[r2SCAN+rVV10] W4Mo4SeSTe14 (P1, #1): ΔE_f = -0.26 eV atom⁻¹
[DFT (r2SCAN)] Mg4CuGa (C2/c): ΔE_f = -0.09 eV atom⁻¹
[DFT-PBEsol] ZrUS2Se2 (Pmn2_1, #31): ΔE_f = -1.33 eV atom⁻¹
[DFT-PBEsol] Mn2Co3Ge (P-3m1, #164): ΔE_f = -0.17 eV atom⁻¹
[PET-MAD-S 1.6 (machine-learned potential)] In2PAs (Pmn2_1, #31): ΔE_f = -0.37 eV atom⁻¹
[PET-OMat-S (machine-learned potential)] Mg8Si3Ge (Pm-3m, #221): ΔE_f = -0.18 eV atom⁻¹
[DFT (r2SCAN)] Ca2PdCuAl4 (Amm2): ΔE_f = -0.54 eV atom⁻¹
[DFT (r2SCAN)] PbCdSn2Se4 (C2/m, #12): ΔE_f = -0.52 eV atom⁻¹
[hybrid DFT (HSE06)] Cs4CrSe4 (I-42m, #121): ΔE_f = -1.06 eV atom⁻¹
[r2SCAN+D3(BJ)] Mo2Re2S5Se3 (Pm): ΔE_f = -0.65 eV atom⁻¹
[DFT-PBEsol] Mg4NiRhCo2Sb4 (I222, #23): ΔE_f = -0.34 eV atom⁻¹
[DFT (LDA)] CuZrP2 (P4/nmm) (remark: doubtful: it includes the strain energy of another functional's geometry): ΔE_f = -0.87 eV atom⁻¹
[r2SCAN+D3(BJ)-ATM] NbSiC2 (Pmn2_1, #31): ΔE_f = 0.01 eV atom⁻¹
[DFT-PBEsol] VIr2Te4Se2 (Cm): ΔE_f = -0.30 eV atom⁻¹
[hybrid DFT (HSE06)] PdCu5Zn6 (Cmmm, #65) (remark: doubtful: it includes the strain energy of another functional's geometry): ΔE_f = -0.20 eV atom⁻¹
[DFT-PBEsol] CaNd2Ni4Ga2 (C2/m, #12): ΔE_f = -0.45 eV atom⁻¹